Simulation summary

crystal	symmetry	functional	result
monoclinic S (elemental sulfur)	C2	r²SCAN+rVV10	conduction-band effective mass at 17° from the c axis 0.71 m₀; effective electron mass at 17° to the a* axis 1.9 m₀; electron effective mass along the b axis 2.2 m₀
orthorhombic SrCu4Ge2	Cmmm	DFT (r2SCAN)	average Bader volume per Sr atom 18.0 Å^3; average Bader volume per Cu atom 14.2 Å^3; average Bader volume per Ge atom 20.8 Å^3
tetragonal Rh2PdZn3	P4/mmm	DFT (r2SCAN)	E_form -0.52 eV per atom
tetragonal Sc2MgHf	P4/mmm	DFT (r2SCAN)	Sc 3d electron count per atom (filled states) 1.9; occupied Sc 3d band centre relative to E_F -1.05 eV; Hf 5d electron count per atom (filled states) 3.2; occupied Hf 5d band centre relative to E_F -1.15 eV
NbPd6Zn	P4/mmm	DFT (r2SCAN)	400–700 nm absorption cross section per volume of a sphere in water in the small-particle limit 8.8 μm²/μm³; 700–1350 nm absorption cross section per volume of a sphere in water in the small-particle limit 2.7 μm²/μm³
tetragonal Hf2SnSb3	P-4m2	DFT (r2SCAN)	DOS at the Fermi level 0.31 per eV per atom
orthorhombic CuZnSe2	Pmn21	DFT (r2SCAN)	ρλ along the worst axis 27.2 ×10⁻¹⁶ Ω m²
orthorhombic ZnNiMnO(PO4)2	Pnma	r²SCAN+U shifted to the HSE06 gap	calculated absorption edge offset above E_g 0.91 eV; photon energy at which the direct absorption coefficient reaches 10 μm⁻¹ 4.48 eV; absorption coefficient at 589 nm from direct transitions 0.00 per μm; ideal PCE at 0.5 μm absorber thickness (direct transitions only) 2.0 %
rhombohedral NpSnCl6	R-3	r²SCAN+rVV10 shifted to the HSE06 gap	calculated absorption edge offset above E_g 0.20 eV; photon energy at which the direct absorption coefficient reaches 10 μm⁻¹ 2.64 eV; absorption coefficient at 589 nm from direct transitions 0.00 per μm; ideal PCE at 0.5 μm absorber thickness (direct transitions only) 10.0 %
KTcF8	P4/nmm	DFT (r2SCAN)	valence-band separation E_v1 − E_v2 0.00 eV
monoclinic TlCuTc2O8	C2/m	r²SCAN shifted to the HSE06 gap	refractive index n (λ → ∞) 2.55; electronic dielectric constant 6.53; n at 589 nm 3.39; optical birefringence (λ → ∞) 0.325; double refraction for 589 nm light 0.984; photon energy at which the direct absorption coefficient reaches 1 μm⁻¹ 1.43 eV
monoclinic Ag7TaS6	Cm	r²SCAN shifted to the HSE06 gap	refractive index n (λ → ∞) 2.71; electronic dielectric constant 7.37; n at 589 nm 3.08; optical birefringence (λ → ∞) 0.061; double refraction for 589 nm light 0.179; photon energy at which the direct absorption coefficient reaches 1 μm⁻¹ 2.18 eV
LaYSn	I4/mmm	DFT (r2SCAN)	avg. Bader charge (La) 1.28 e; avg. Bader charge (Y) 0.95 e; avg. Bader charge (Sn) -2.23 e
monoclinic SrTiV2O8	C2/m	DFT (r2SCAN)	main component V_zz of the EFG tensor at Sr -7.91 ×10²¹ V/m²; asymmetry parameter η of the Sr EFG tensor 0.61; absolute value of eQV_zz/h at the strontium nucleus 58.4 MHz; highest NQR transition frequency for Sr 9.43 MHz; main component V_zz of the EFG tensor at Ti -2.18 ×10²¹ V/m²; asymmetry parameter η of the Ti EFG tensor 0.30
orthorhombic Mg6Pt2Au	Immm	DFT (r2SCAN)	imaginary part of the interband dielectric function at 3 eV 4.3; imaginary part of the interband dielectric function at 5 eV 2.6
cubic NbCoRuGa	F-43m	DFT (r2SCAN)	DOS at the Fermi level 0.36 per eV per atom
triclinic CsHg2MnI8	P-1	r²SCAN+U+rVV10	E_form -0.62 eV per atom
tetragonal MgPd3Al2	P4/mmm	DFT (r2SCAN)	Pd 4d electron count per atom (filled states) 9.4; occupied Pd 4d band centre relative to E_F -3.84 eV; Al 3p electron count per atom (filled states) 2.3; occupied Al 3p band centre relative to E_F -4.13 eV
orthorhombic Sr6PdZn5	Cmmm	DFT (r2SCAN)	optical reflectivity R at 450 nm 51 %; optical reflectivity R at 550 nm 49 %; optical reflectivity R at 633 nm 51 %; optical reflectivity R at 650 nm 54 %
orthorhombic EuAg2SiS4	I222	DFT (r2SCAN)	average Bader volume per Ag atom 20.3 Å^3; average Bader volume per Eu atom 21.1 Å^3; average Bader volume per Si atom 5.6 Å^3; average Bader volume per S atom 26.4 Å^3
triclinic C20H12ClNO4S	P-1	r²SCAN+rVV10	C 2p electron count per atom (filled states) 2.6; occupied C 2p band centre relative to the VBM -5.11 eV; H 1s electron count per atom (filled states) 0.7; occupied H 1s band centre relative to the VBM -5.77 eV; O 2p electron count per atom (filled states) 4.4; occupied O 2p band centre relative to the VBM -4.01 eV
cubic W3Ru	Pm-3n	DFT (r2SCAN)	elastic stiffness constant C11 615 GPa; elastic stiffness constant C12 173 GPa; elastic stiffness constant C44 102 GPa
Ca2AgAl7	P-4m2	DFT (r2SCAN)	plasma frequency 4.11 eV; root-mean-square Fermi velocity 7.78 ×10⁵ m/s; product of resistivity and mean free path 24.1 ×10⁻¹⁶ Ω m²; smallest principal plasma frequency 1.65 eV; ω_p,max 4.90 eV; ρ_0λ along the best axis 17.2 ×10⁻¹⁶ Ω m²
Sc3InO	Pm-3m	DFT (r2SCAN)	CIELAB lightness L* 78; a* (CIELAB colour) -8; b* coordinate in CIELAB colour space -1; metric chroma C*_ab 8